Mn3Ir (space group P63/mmc) by DFT (r2SCAN) → formation energy -0.34 eV/atom
orthorhombic Sn4La3Na4 (space group Immm, orthorhombic), without spin polarization by DFT (r2SCAN) → formation energy -0.50 eV/atom
tetragonal AlGaCu2Te4 (space group I-42m, tetragonal) by r2SCAN+rVV10 → formation energy -0.35 eV/atom
hexagonal Tl4Sc5 (space group P6_3/mcm, hexagonal) by r2SCAN+rVV10 → formation energy -0.39 eV/atom
monoclinic Mo4CaBa5O18 (space group C2, monoclinic) by hybrid DFT (HSE06) → formation energy -2.54 eV/atom
monoclinic MnCeRb2O4 (space group P2/m, monoclinic) by r2SCAN+U → formation energy -2.42 eV/atom
Cu32Cd15ZnO64 (space group I-4) by r2SCAN+U → formation energy -0.85 eV/atom
La3Zn3Ge2SbO14 (space group P321) by DFT (r2SCAN) → formation energy -2.44 eV/atom
monoclinic Zr3Hf2N4 (space group C2/m, monoclinic) by DFT (r2SCAN) → formation energy -1.73 eV/atom
Ba8PrCr7F40 (space group P1) by r2SCAN+U → formation energy -3.68 eV/atom
PrTh (space group R-3m) by r2SCAN+D4 → formation energy 0.02 eV/atom
tetragonal Ga2GeTe (space group P-4m2, tetragonal) by r2SCAN+rVV10 → formation energy -0.21 eV/atom
orthorhombic TlY2Te (space group Cmcm, orthorhombic) by r2SCANh → formation energy -1.09 eV/atom
trigonal Cu2SmLiP2 (space group P-3m1, trigonal) by DFT (r2SCAN) → formation energy -0.91 eV/atom
chalcopyrite zinc tin arsenide by r2SCAN+rVV10 → formation energy -0.25 eV/atom [experimental value: formation enthalpy = -58.6 kJ/mol]
tetragonal Zr2Ba3O7 (space group I4/mmm, tetragonal) by r2SCAN+rVV10 → formation energy -3.55 eV/atom
trigonal Zn2Mg6Ca (space group P-31m, trigonal) by DFT (r2SCAN) → formation energy 0.00 eV/atom
tetragonal Tl2BaSb (space group P4mm, tetragonal) by r2SCAN+rVV10 → formation energy -0.62 eV/atom
triclinic VTi15Bi16O56 (space group P-1, triclinic) by DFT (r2SCAN) → formation energy -2.37 eV/atom
rhombohedral ThLaN2 (space group R-3m, rhombohedral) by DFT (r2SCAN) → formation energy -1.70 eV/atom
trigonal Ti2ZrC3 (space group P-3m1, trigonal) by DFT (r2SCAN) → formation energy -0.93 eV/atom
tetragonal Mn2CsP2 (space group I4/mmm, tetragonal) by DFT (r2SCAN) → formation energy -0.68 eV/atom
MgZnGa (space group Pnma) by DFT (r2SCAN) → formation energy -0.13 eV/atom
rhombohedral HfSrBa3O6 (space group R-3c, rhombohedral) by HSEsol → formation energy -3.09 eV/atom
triclinic BiGa8Cd8P7S8 (space group P1, triclinic) by r2SCANh → formation energy -0.62 eV/atom
Ba24Sr11TiO36 (space group P1) by DFT (r2SCAN) → formation energy -2.79 eV/atom
orthorhombic CdMg3O4 (space group Pmn2_1, orthorhombic) by DFT (r2SCAN) → formation energy -2.46 eV/atom
tetragonal NiRb2O2 (space group I4/mmm, tetragonal) by r2SCAN+U+rVV10 → formation energy -1.24 eV/atom
clinopyroxene ZnCaGe2O6 (space group C2/c, monoclinic) by DFT (r2SCAN) → formation energy -2.14 eV/atom
BaAg2Zn3 (space group Cmcm) by DFT (r2SCAN) → formation energy -0.20 eV/atom
tetragonal Re3Lu2Si5 (space group P4/mnc, tetragonal) by DFT (r2SCAN) → formation energy -0.59 eV/atom
triclinic PtCd15Hg16O16Se16 (space group P1, triclinic) by DFT (r2SCAN) → formation energy -0.59 eV/atom